crystal; symmetry; theory; bulk modulus [GPa]; measured
chalcopyrite copper gallium selenide; -; r2SCAN meta-GGA; 70; bulk modulus 71 GPa (chalcopyrite)
Y₈TiB₁₂CO₂; P3̄m1; r2SCAN meta-GGA; 170; -
FeRu₄Al₃; P4/mmm; r2SCAN meta-GGA; 225; -
WCo4Pd5; Cmmm; r2SCAN meta-GGA; 206; -
MgPt4Hg3; I4/mmm; r2SCAN meta-GGA; 159; -
BeCO₃ (beryllium carbonate); R3̄c; r2SCAN meta-GGA; 169; -
Ni₃ZnAs₂; P6/mmm; r2SCAN meta-GGA; 140; -
ordered Sr₀.₅Ca₀.₅AuAs; Pnnm; r2SCAN meta-GGA; 66; -
Mn₂ZrO₆; P4₂/mnm; r2SCAN meta-GGA; 231; -
K₂Mn₇Fe₄O₂₀(OH)₂; P1̄; r2SCAN+U; 138; -
β-sodium manganese(III) oxide; -; r2SCAN+U; 104; -
Sr₂LaYFe₂Al₂O₁₁; P4/mmm; r2SCAN+U; 165; -
Ni2CoS6; P21/c; r2SCAN meta-GGA; 98; -
Ca₂PbTe₃; Immm; r2SCAN+rVV10; 43; -
B₅C₂; C2; r2SCAN meta-GGA; 266; -
Tl₂TeO₆; Pbcn; r2SCAN+rVV10; 145; -
Ti₈Ta₁₈Mn; Im3̄m; r2SCAN meta-GGA; 160; -
CuAl2-type dimanganese boride; -; r2SCAN meta-GGA; 219; -
LaBeAs2; P4/nmm; r2SCAN meta-GGA; 77; -
TaFeB; P6̄2m; r2SCAN meta-GGA; 263; -
CsLiFeCrV₂O₉; P2₁/m; r2SCAN meta-GGA; 39; -
MgGeO₃ (magnesium metagermanate); C2/m; r2SCAN meta-GGA; 154; MgGeO3 (ilmenite, R-3): bulk modulus 195 GPa (powder, isothermal, diamond anvil cell XRD)
Mg₅MnV₂O₈; Pm; r2SCAN+U; 170; -
FeCo₂Pt₃; Cmmm; r2SCAN meta-GGA; 221; -